| Compound | Symmetry | System | Method | Remark | Result |
|---|---|---|---|---|---|
| rhombohedral lithium metaniobate | R3c, rhombohedral | oxygen self-interstitial | r2SCAN with HSE06 band edges | further charges may be stable | zero phonon line (hole capture at charge -2) 2.52 eV; relaxation energy (hole capture at charge -2) 1.13 eV; emission peak if radiative (hole capture at charge -2) 1.39 eV; emission width at 300 K (hole capture at charge -2) 0.64 eV |
| elemental silicon (Si) | - | arsenic at an interstitial site | DD-RSH-CAM | - | zero phonon line (electron capture at charge +1) 0.62 eV; relaxation energy (electron capture at charge +1) 0.18 eV; mean phonon energy (electron capture at charge +1) 30 meV; emission peak if radiative (electron capture at charge +1) 0.44 eV; emission width at 300 K (electron capture at charge +1) 0.24 eV |
| CuNb$_3$O$_8$ | P2$_1$/c, monoclinic | oxygen self-interstitial | r2SCAN with HSE06 band edges | further charges may be stable | zero phonon line (hole capture at charge -2) 0.98 eV |
| CuAu-type copper indium disulfide | - | indium-on-sulfur antisite defect | DFT-HSE06 | - | zero phonon line (hole capture at charge 0) 0.83 eV; relaxation energy (hole capture at charge 0) 0.28 eV; mean phonon energy (hole capture at charge 0) 19 meV; lower bound on the Huang Rhys factor (hole capture at charge 0) 14.6; classical barrier to nonradiative capture (hole capture at charge 0) 0.27 eV; emission peak if radiative (hole capture at charge 0) 0.55 eV |
| Ca$_3$Al$_2$N$_4$ | C2/c, monoclinic | nitrogen-on-aluminum antisite defect | r2SCAN with HSE06 band edges | - | zero phonon line (hole capture at charge -1) 1.87 eV; relaxation energy (hole capture at charge -1) 0.80 eV; mean phonon energy (hole capture at charge -1) 73 meV; lower bound on the Huang Rhys factor (hole capture at charge -1) 10.9; classical barrier to nonradiative capture (hole capture at charge -1) 0.36 eV; emission peak if radiative (hole capture at charge -1) 1.08 eV |
| trilithium niobate (Li$_3$NbO$_4$) | P2/c, monoclinic | niobium-on-lithium antisite defect, Wyckoff position 2e at (0, 0.09, 0.25) | r2SCAN with HSE06 band edges | further charges may be stable | zero phonon line (hole capture at charge +2) 3.49 eV; relaxation energy (hole capture at charge +2) 1.10 eV; mean phonon energy (hole capture at charge +2) 66 meV; lower bound on the Huang Rhys factor (hole capture at charge +2) 16.8; classical barrier to nonradiative capture (hole capture at charge +2) 1.29 eV; emission peak if radiative (hole capture at charge +2) 2.39 eV |
| IGZO (ZnInGaO$_4$) | R3m, rhombohedral | platinum substitutional on zinc | r2SCAN with HSE06 band edges | - | zero phonon line (electron capture at charge +2) 1.59 eV; relaxation energy (electron capture at charge +2) 0.99 eV; mean phonon energy (electron capture at charge +2) 52 meV; classical barrier to nonradiative capture (electron capture at charge +2) 0.09 eV |
| calcium pyrotantalate (Ca$_2$Ta$_2$O$_7$) | C2/m, monoclinic | tungsten substitutional on tantalum | r2SCAN with HSE06 band edges | further charges may be stable | zero phonon line (hole capture at charge 0) 4.29 eV |
| indium monophosphide (InP) | - | chromium substitutional on indium | DFT-HSE06 | - | zero phonon line (hole capture at charge -1) 0.81 eV; relaxation energy (hole capture at charge -1) 0.17 eV; mean phonon energy (hole capture at charge -1) 26 meV; emission peak if radiative (hole capture at charge -1) 0.65 eV; emission width at 300 K (hole capture at charge -1) 0.23 eV |
| GaAl$_2$P$_3$ | Cc, monoclinic | gallium vacancy | r2SCAN with HSE06 band edges | further charges may be stable | zero phonon line (electron capture at charge +3) 1.71 eV; relaxation energy (electron capture at charge +3) 0.42 eV; mean phonon energy (electron capture at charge +3) 18 meV; emission peak if radiative (electron capture at charge +3) 1.29 eV; emission width at 300 K (electron capture at charge +3) 0.35 eV |
| V2O3(SeO4)2 | C2/c | Ti on V's site | r2SCAN with HSE06 band edges | - | zero phonon line (electron capture at charge 0) 1.94 eV |
| o-hafnium(IV) oxide | Pca2$_1$, orthorhombic | ruthenium substitutional on hafnium | r2SCAN with HSE06 band edges | - | zero phonon line (electron capture at charge 0) 3.21 eV; relaxation energy (electron capture at charge 0) 0.90 eV; mean phonon energy (electron capture at charge 0) 67 meV; lower bound on the Huang Rhys factor (electron capture at charge 0) 13.5; classical barrier to nonradiative capture (electron capture at charge 0) 1.49 eV; emission peak if radiative (electron capture at charge 0) 2.32 eV |
| magnesium monoxide (MgO) | - | copper at an interstitial site | DFT-HSE06 | further charges may be stable | zero phonon line (electron capture at charge +2) 5.54 eV; relaxation energy (electron capture at charge +2) 1.36 eV; mean phonon energy (electron capture at charge +2) 75 meV; classical barrier to nonradiative capture (electron capture at charge +2) 3.22 eV; emission peak if radiative (electron capture at charge +2) 4.18 eV; emission width at 300 K (electron capture at charge +2) 0.80 eV |
| rutile magnesium difluoride | - | scandium substitutional on magnesium | r2SCAN with HSE06 band edges | - | zero phonon line (hole capture at charge 0) 7.75 eV |
| beta-B2O3 | Cmc21 | Ge on B's site | r2SCAN with HSE06 band edges | further charges may be stable | zero phonon line (hole capture at charge 0) 5.45 eV; mean phonon energy (hole capture at charge 0) 78 meV; emission peak if radiative (hole capture at charge 0) 3.16 eV; emission width at 300 K (hole capture at charge 0) 1.04 eV |
| ZnTa2O6 | P42/mnm | W on Ta's site | r2SCAN with HSE06 band edges | - | zero phonon line (hole capture at charge 0) 3.37 eV; relaxation energy (hole capture at charge 0) 1.03 eV; mean phonon energy (hole capture at charge 0) 76 meV; lower bound on the Huang Rhys factor (hole capture at charge 0) 13.5; classical barrier to nonradiative capture (hole capture at charge 0) 1.33 eV; emission peak if radiative (hole capture at charge 0) 2.34 eV |
| Ca$_2$Hf$_7$O$_{16}$ | R$\bar{3}$, rhombohedral | niobium substitutional on hafnium, Wyckoff site 3a, x = 0, y = 0, z = 0 | r2SCAN with HSE06 band edges | further charges may be stable | zero phonon line (hole capture at charge 0) 4.25 eV; relaxation energy (hole capture at charge 0) 1.10 eV; mean phonon energy (hole capture at charge 0) 73 meV; lower bound on the Huang Rhys factor (hole capture at charge 0) 14.9; classical barrier to nonradiative capture (hole capture at charge 0) 2.28 eV; emission peak if radiative (hole capture at charge 0) 3.16 eV |
| tetragonal perovskite strontium hafnium oxide | - | niobium substitutional on hafnium | r2SCAN with HSE06 band edges | further charges may be stable; The perfect crystal gains by a distortion that a defect or a carrier set off in another calculation, so it is probably unstable at 0 K, and these numbers are for the undistorted form | zero phonon line (hole capture at charge 0) 4.48 eV; relaxation energy (hole capture at charge 0) 1.01 eV; mean phonon energy (hole capture at charge 0) 85 meV; lower bound on the Huang Rhys factor (hole capture at charge 0) 11.9; classical barrier to nonradiative capture (hole capture at charge 0) 2.99 eV; emission peak if radiative (hole capture at charge 0) 3.47 eV |
| Te$_2$SeO$_7$ | Pmn2$_1$, orthorhombic | tellurium self-interstitial | r2SCAN+rVV10 with HSE06 band edges | further charges may be stable | zero phonon line (hole capture at charge 0) 2.28 eV; relaxation energy (hole capture at charge 0) 0.93 eV; emission peak if radiative (hole capture at charge 0) 1.35 eV; emission width at 300 K (hole capture at charge 0) 0.58 eV |
| double perovskite Sr$_2$InTaO$_6$ | - | nickel substitutional on tantalum | r2SCAN with HSE06 band edges | further charges may be stable | zero phonon line (electron capture at charge -1) 3.03 eV; relaxation energy (electron capture at charge -1) 0.89 eV; mean phonon energy (electron capture at charge -1) 68 meV; lower bound on the Huang Rhys factor (electron capture at charge -1) 13.2; classical barrier to nonradiative capture (electron capture at charge -1) 1.28 eV; emission peak if radiative (electron capture at charge -1) 2.14 eV |
| AlTaO4 | C2/m | W on Ta's site | r2SCAN with HSE06 band edges | - | zero phonon line (hole capture at charge 0) 4.09 eV |
| gallium monoarsenide (GaAs) | - | tantalum substitutional on gallium | DFT-HSE06 | - | zero phonon line (electron capture at charge +1) 0.79 eV; relaxation energy (electron capture at charge +1) 0.11 eV; mean phonon energy (electron capture at charge +1) 27 meV; emission peak if radiative (electron capture at charge +1) 0.69 eV; emission width at 300 K (electron capture at charge +1) 0.19 eV |
| yttrium metaborate (YB$_3$O$_6$) | Ibam, orthorhombic | vanadium substitutional on yttrium | r2SCAN with HSE06 band edges | - | zero phonon line (hole capture at charge -1) 3.61 eV; relaxation energy (hole capture at charge -1) 1.16 eV; mean phonon energy (hole capture at charge -1) 82 meV; lower bound on the Huang Rhys factor (hole capture at charge -1) 14.2; classical barrier to nonradiative capture (hole capture at charge -1) 1.30 eV; emission peak if radiative (hole capture at charge -1) 2.45 eV |
| Zn$_4$P$_6$N$_{12}$S | I$\bar{4}$3m, cubic | sulfur-on-zinc antisite defect | r2SCAN with HSE06 band edges | - | zero phonon line (electron capture at charge -1) 2.93 eV; relaxation energy (electron capture at charge -1) 0.68 eV; mean phonon energy (electron capture at charge -1) 55 meV; lower bound on the Huang Rhys factor (electron capture at charge -1) 12.4; classical barrier to nonradiative capture (electron capture at charge -1) 1.85 eV; emission peak if radiative (electron capture at charge -1) 2.25 eV |
| Ba$_5$Pt$_2$O$_9$ | P321, trigonal | oxygen self-interstitial | r2SCAN with HSE06 band edges | further charges may be stable | zero phonon line (electron capture at charge 0) 2.25 eV |
| lutetium orthoniobate (LuNbO$_4$) | P2/c, monoclinic | niobium self-interstitial | r2SCAN with HSE06 band edges | - | zero phonon line (hole capture at charge +3) 2.51 eV; relaxation energy (hole capture at charge +3) 0.82 eV; mean phonon energy (hole capture at charge +3) 52 meV; lower bound on the Huang Rhys factor (hole capture at charge +3) 15.6; classical barrier to nonradiative capture (hole capture at charge +3) 0.87 eV; emission peak if radiative (hole capture at charge +3) 1.69 eV |
| Ba2VN3 | Cmce | Ni on V's site | r2SCAN with HSE06 band edges | - | zero phonon line (hole capture at charge 0) 1.58 eV; relaxation energy (hole capture at charge 0) 0.45 eV; mean phonon energy (hole capture at charge 0) 100 meV; emission peak if radiative (hole capture at charge 0) 1.14 eV; emission width at 300 K (hole capture at charge 0) 0.51 eV |
| BaGaF$_5$ | P2$_1$2$_1$2$_1$, orthorhombic | sulfur substitutional on fluorine, Wyckoff site 4a, x = 0.02, y = 0.86, z = 0.0 | r2SCAN with HSE06 band edges | further charges may be stable | zero phonon line (electron capture at charge 0) 4.28 eV; relaxation energy (electron capture at charge 0) 1.50 eV; mean phonon energy (electron capture at charge 0) 44 meV; lower bound on the Huang Rhys factor (electron capture at charge 0) 33.7; classical barrier to nonradiative capture (electron capture at charge 0) 1.30 eV; emission peak if radiative (electron capture at charge 0) 2.79 eV |
| In7GaP8 | F-43m | interstitial In | r2SCAN+rVV10 with HSE06 band edges | further charges may be stable | zero phonon line (electron capture at charge +2) 0.90 eV; relaxation energy (electron capture at charge +2) 0.14 eV; emission peak if radiative (electron capture at charge +2) 0.76 eV; emission width at 300 K (electron capture at charge +2) 0.20 eV |
| defect chalcopyrite zinc aluminum selenide | - | aluminum self-interstitial | r2SCAN with HSE06 band edges | - | zero phonon line (electron capture at charge +2) 1.71 eV; relaxation energy (electron capture at charge +2) 0.93 eV; mean phonon energy (electron capture at charge +2) 23 meV; lower bound on the Huang Rhys factor (electron capture at charge +2) 40.9; classical barrier to nonradiative capture (electron capture at charge +2) 0.16 eV; emission peak if radiative (electron capture at charge +2) 0.77 eV |
| tetragonal perovskite strontium zirconium trioxide | - | niobium substitutional on zirconium | r2SCAN with HSE06 band edges | The perfect crystal gains by a distortion that a defect or a carrier set off in another calculation, so it is probably unstable at 0 K, and these numbers are for the undistorted form | zero phonon line (hole capture at charge 0) 4.48 eV; relaxation energy (hole capture at charge 0) 0.96 eV; mean phonon energy (hole capture at charge 0) 85 meV; lower bound on the Huang Rhys factor (hole capture at charge 0) 11.2; classical barrier to nonradiative capture (hole capture at charge 0) 3.25 eV; emission peak if radiative (hole capture at charge 0) 3.53 eV |
| BaTe$_2$F$_{10}$ | C2/c, monoclinic | lanthanum substitutional on barium | r2SCAN+rVV10 with HSE06 band edges | - | zero phonon line (hole capture at charge -1) 4.28 eV; relaxation energy (hole capture at charge -1) 1.38 eV; mean phonon energy (hole capture at charge -1) 41 meV; emission peak if radiative (hole capture at charge -1) 2.90 eV; emission width at 300 K (hole capture at charge -1) 0.69 eV |